## ThAu2Si2 (I4/mmm)
DFT (r2SCAN) results
r2SCAN plasma frequency: 4.29 eV
electrical resistivity of a square nanowire 8 nm wide at 300 K (r2SCAN): 46.2 micro-ohm cm
phonon-limited resistivity at 77 K from the Ziman formula (r2SCAN): 6.21 micro-ohm cm
temperature coefficient of resistivity (TCR) due to electron-phonon scattering at 300 K, calculated with r2SCAN: 0.352 % per K
Drude momentum relaxation time at T = 300 K calculated with r²SCAN: 8.7 fs
r2SCAN electrical resistivity anisotropy ratio (max/min): 1.44

## Heusler ScPd2Al (Fm-3m)
DFT (r2SCAN) results
r2SCAN plasma frequency: 5.95 eV
electrical resistivity of a square nanowire 8 nm wide at 300 K (r2SCAN): 26.4 micro-ohm cm
phonon-limited resistivity at 77 K from the Ziman formula (r2SCAN): 4.18 micro-ohm cm
phonon-limited TCR at 300 K: 0.35 % per K
Drude momentum relaxation time at T = 300 K calculated with r²SCAN: 7.0 fs
r2SCAN electrical resistivity anisotropy ratio (max/min): 1

## NiPo (P6$_{3}$/mmc)
DFT (r2SCAN) results
r2SCAN plasma frequency: 6.29 eV
electrical resistivity of a square nanowire 8 nm wide at 300 K (r2SCAN): 22.2 micro-ohm cm
phonon-limited resistivity at 77 K from the Ziman formula (r2SCAN): 2.52 micro-ohm cm
temperature coefficient of resistivity (TCR) due to electron-phonon scattering at 300 K, calculated with r2SCAN: 0.35 % per K
Drude momentum relaxation time at T = 300 K calculated with r²SCAN: 9.7 fs
maximum-to-minimum directional resistivity ratio: 1.16

## CoTe2 (P-3m1)
DFT (r2SCAN) results
r2SCAN plasma frequency: 4.43 eV
electrical resistivity of a square nanowire 8 nm wide at 300 K (r2SCAN): 36.5 micro-ohm cm
phonon-limited resistivity at 77 K from the Ziman formula (r2SCAN): 4.87 micro-ohm cm
temperature coefficient of resistivity (TCR) due to electron-phonon scattering at 300 K, calculated with r2SCAN: 0.35 % per K
Drude momentum relaxation time at T = 300 K calculated with r²SCAN: 9.4 fs
maximum-to-minimum directional resistivity ratio: 2.42

## LaNiGeH (P4/nmm)
DFT (r2SCAN) results
r2SCAN plasma frequency: 4.07 eV
electrical resistivity of a square nanowire 8 nm wide at 300 K (r2SCAN): 47.9 micro-ohm cm
phonon-limited resistivity at 77 K from the Ziman formula (r2SCAN): 8.74 micro-ohm cm
temperature coefficient of resistivity (TCR) due to electron-phonon scattering at 300 K, calculated with r2SCAN: 0.36 % per K
Drude transport lifetime τ$_{tr}$ at T = 300 K: 6.4 fs
r2SCAN electrical resistivity anisotropy ratio (max/min): 2.17

## MgPd$_{5}$Si (P4/mmm)
DFT (r2SCAN) results
r2SCAN plasma frequency: 5.20 eV
electrical resistivity of a square nanowire 8 nm wide at 300 K (r2SCAN): 14.4 micro-ohm cm
phonon-limited resistivity at 77 K from the Ziman formula (r2SCAN): 1.30 micro-ohm cm
temperature coefficient of resistivity (TCR) due to electron-phonon scattering at 300 K, calculated with r2SCAN: 0.36 % per K
Drude momentum relaxation time at T = 300 K calculated with r²SCAN: 23.6 fs
r2SCAN electrical resistivity anisotropy ratio (max/min): 1.28

## LaAg$_{2}$Si$_{2}$ (I4/mmm)
DFT (r2SCAN) results
r2SCAN plasma frequency: 4.31 eV
electrical resistivity of a square nanowire 8 nm wide at 300 K (r2SCAN): 35.2 micro-ohm cm
phonon-limited resistivity at 77 K from the Ziman formula (r2SCAN): 2.17 micro-ohm cm
phonon-limited TCR at 300 K: 0.37 % per K
Drude momentum relaxation time at T = 300 K calculated with r²SCAN: 17.9 fs
r2SCAN electrical resistivity anisotropy ratio (max/min): 1.05

## TiBH (R-3m)
DFT (r2SCAN) results
r2SCAN plasma frequency: 3.32 eV
electrical resistivity of a square nanowire 8 nm wide at 300 K (r2SCAN): 33.6 micro-ohm cm
Ziman resistivity ρ$_{e}$-ph at T = 77 K: 0.74 micro-ohm cm
temperature coefficient of resistivity (TCR) due to electron-phonon scattering at 300 K, calculated with r2SCAN: 0.48 % per K
Drude momentum relaxation time at T = 300 K calculated with r²SCAN: 37.5 fs
r2SCAN electrical resistivity anisotropy ratio (max/min): 1.16

## BaIrGe3 (I4mm)
DFT (r2SCAN) results
r2SCAN plasma frequency: 3.91 eV
electrical resistivity of a square nanowire 8 nm wide at 300 K (r2SCAN): 37.6 micro-ohm cm
phonon-limited resistivity at 77 K from the Ziman formula (r2SCAN): 5.06 micro-ohm cm
temperature coefficient of resistivity (TCR) due to electron-phonon scattering at 300 K, calculated with r2SCAN: 0.35 % per K
Drude momentum relaxation time at T = 300 K calculated with r²SCAN: 11.1 fs
r2SCAN electrical resistivity anisotropy ratio (max/min): 1.43

## Pt$_{2}$SnSb (P-6m2)
DFT (r2SCAN) results
r2SCAN plasma frequency: 6.28 eV
electrical resistivity of a square nanowire 8 nm wide at 300 K (r2SCAN): 24.0 micro-ohm cm
phonon-limited resistivity at 77 K from the Ziman formula (r2SCAN): 3.20 micro-ohm cm
temperature coefficient of resistivity (TCR) due to electron-phonon scattering at 300 K, calculated with r2SCAN: 0.343 % per K
Drude momentum relaxation time at T = 300 K calculated with r²SCAN: 8.3 fs
maximum-to-minimum directional resistivity ratio: 2.10

## SrPd$_{2}$Ge$_{2}$ (I4/mmm)
DFT (r2SCAN) results
r2SCAN plasma frequency: 5.43 eV
electrical resistivity of a square nanowire 8 nm wide at 300 K (r2SCAN): 35.5 micro-ohm cm
phonon-limited resistivity at 77 K from the Ziman formula (r2SCAN): 6.38 micro-ohm cm
temperature coefficient of resistivity (TCR) due to electron-phonon scattering at 300 K, calculated with r2SCAN: 0.345 % per K
Drude momentum relaxation time at T = 300 K calculated with r²SCAN: 5.4 fs
maximum-to-minimum directional resistivity ratio: 1.40

## Sc$_{2}$IrH$_{2}$ (I4/mmm)
DFT (r2SCAN) results
r2SCAN plasma frequency: 3.82 eV
electrical resistivity of a square nanowire 8 nm wide at 300 K (r2SCAN): 21.8 micro-ohm cm
phonon-limited resistivity at 77 K from the Ziman formula (r2SCAN): 1.15 micro-ohm cm
temperature coefficient of resistivity (TCR) due to electron-phonon scattering at 300 K, calculated with r2SCAN: 0.434 % per K
Drude momentum relaxation time at T = 300 K calculated with r²SCAN: 28.0 fs
r2SCAN electrical resistivity anisotropy ratio (max/min): 1.36

## Nb3Sb (Pm-3n)
DFT (r2SCAN) results
r2SCAN plasma frequency: 2.37 eV
electrical resistivity of a square nanowire 8 nm wide at 300 K (r2SCAN): 104.3 micro-ohm cm
phonon-limited resistivity at 77 K from the Ziman formula (r2SCAN): 9.81 micro-ohm cm
temperature coefficient of resistivity (TCR) due to electron-phonon scattering at 300 K, calculated with r2SCAN: 0.37 % per K
Drude transport lifetime τ$_{tr}$ at T = 300 K: 11.6 fs
r2SCAN electrical resistivity anisotropy ratio (max/min): 1

## Ra2Pd2Cd (Immm)
DFT (r2SCAN) results
r2SCAN plasma frequency: 3.88 eV
electrical resistivity of a square nanowire 8 nm wide at 300 K (r2SCAN): 59.0 micro-ohm cm
phonon-limited resistivity at 77 K from the Ziman formula (r2SCAN): 14.94 micro-ohm cm
temperature coefficient of resistivity (TCR) due to electron-phonon scattering at 300 K, calculated with r2SCAN: 0.34 % per K
Drude momentum relaxation time at T = 300 K calculated with r²SCAN: 5.3 fs
maximum-to-minimum directional resistivity ratio: 1.89

## ScBe$_{5}$ (P6/mmm)
DFT (r2SCAN) results
r2SCAN plasma frequency: 5.44 eV
electrical resistivity of a square nanowire 8 nm wide at 300 K (r2SCAN): 15.8 micro-ohm cm
Ziman resistivity ρ$_{e}$-ph at T = 77 K: 0.48 micro-ohm cm
temperature coefficient of resistivity (TCR) due to electron-phonon scattering at 300 K, calculated with r2SCAN: 0.51 % per K
Drude momentum relaxation time at T = 300 K calculated with r²SCAN: 17.6 fs
r2SCAN electrical resistivity anisotropy ratio (max/min): 1.27

## V3MoP4 (P-6m2)
DFT (r2SCAN) results
r2SCAN plasma frequency: 3.10 eV
electrical resistivity of a square nanowire 8 nm wide at 300 K (r2SCAN): 23.7 micro-ohm cm
phonon-limited resistivity at 77 K from the Ziman formula (r2SCAN): 1.54 micro-ohm cm
r2SCAN electrical resistivity anisotropy ratio (max/min): 1.73
ρ$_{ph}$(300 K) along the best-conducting direction (r2SCAN): 16.10 micro-ohm cm

## Ti$_{2}$AlC MAX phase (P6$_{3}$/mmc)
DFT (r2SCAN) results
r2SCAN plasma frequency: 3.95 eV
electrical resistivity of a square nanowire 8 nm wide at 300 K (r2SCAN): 16.9 micro-ohm cm
phonon-limited resistivity at 77 K from the Ziman formula (r2SCAN): 0.66 micro-ohm cm
temperature coefficient of resistivity (TCR) due to electron-phonon scattering at 300 K, calculated with r2SCAN: 0.45 % per K
Drude momentum relaxation time at T = 300 K calculated with r²SCAN: 27.8 fs
maximum-to-minimum directional resistivity ratio: 3.92

## CsCo$_{2}$As$_{2}$ (I4/mmm)
DFT (r2SCAN) results
r2SCAN plasma frequency: 3.02 eV
electrical resistivity of a square nanowire 8 nm wide at 300 K (r2SCAN): 28.8 micro-ohm cm
phonon-limited resistivity at 77 K from the Ziman formula (r2SCAN): 3.32 micro-ohm cm
temperature coefficient of resistivity (TCR) due to electron-phonon scattering at 300 K, calculated with r2SCAN: 0.37 % per K
Drude momentum relaxation time at T = 300 K calculated with r²SCAN: 24.4 fs
r2SCAN electrical resistivity anisotropy ratio (max/min): 10.41

## CaRuAsF (P4/nmm)
DFT (r2SCAN) results
r2SCAN plasma frequency: 2.66 eV
electrical resistivity of a square nanowire 8 nm wide at 300 K (r2SCAN): 37.9 micro-ohm cm
phonon-limited resistivity at 77 K from the Ziman formula (r2SCAN): 4.51 micro-ohm cm
temperature coefficient of resistivity (TCR) due to electron-phonon scattering at 300 K, calculated with r2SCAN: 0.36 % per K
Drude transport lifetime τ$_{tr}$ at T = 300 K: 23.7 fs
r2SCAN electrical resistivity anisotropy ratio (max/min): 457.41